Computed values

[r2SCAN meta-GGA] NbS (Cm): calculated Eg = 0.00 eV
[GGA-PBEsol] zinc-blende MgSe, +1.5% equibiaxial strain in (001): calculated Eg = 2.42 eV [experiment: unstrained MgSe (zincblende, F-43m): band gap = 4.0 eV]
[HSE06 hybrid DFT] CNVW3 (Imm2), (010) plane strained biaxially by +3%, remaining dimensions unchanged: calculated Eg = 0.00 eV
[HSE03] La2VAsO8 (I-4m2): calculated Eg = 4.78 eV
[HSE06 hybrid DFT] Au2BrCs3 (P4/mmm): calculated Eg = 2.02 eV
[GGA-PBEsol] AlNTi3 (Pm-3m): calculated Eg = 0.00 eV
[HSE06 hybrid DFT] ordered Zn0.2Cd0.8S0.2Se0.2Te0.6 (Cm), lattice parameters set to Mg4ZnSSeTe3 values: calculated Eg = 1.41 eV
[HSE06 hybrid DFT] ordered K0.5Rb0.5GaTe2 (I422): calculated Eg = 1.57 eV
[HISS] HfN6Ti3Zr2 (C2/m): calculated Eg = 0.00 eV
[HSE06 hybrid DFT] LiPbRhTi (F-43m): calculated Eg = 1.44 eV
[GGA-PBEsol] ordered AgIn0.5Ga0.5SeTe (C2), +3% equibiaxial strain in (001) (remark: doubtful: the gap is so narrow that the bands may be crossed or inverted): calculated Eg = 0.02 eV
[HSE06 hybrid DFT] double perovskite CaF6He2Zr: calculated Eg = 9.25 eV
[HSE06 hybrid DFT] ScCuO2 (C2/m): calculated Eg = 3.67 eV [experiment: ScCuO2 (phase not stated): band gap = 3.5 eV]
[HISS] Sc2AsTe (P63/mmc): calculated Eg = 0.00 eV
[HSE06 hybrid DFT] MoRuTaV (P4mm), (100) plane strained biaxially by +1.5%, remaining dimensions unchanged: calculated Eg = 0.00 eV
[rMS-RPBEl] SrCdCu4O6 (Pmm2), +3.6% biaxial strain in the (001) plane, other dimensions held: calculated Eg = 0.00 eV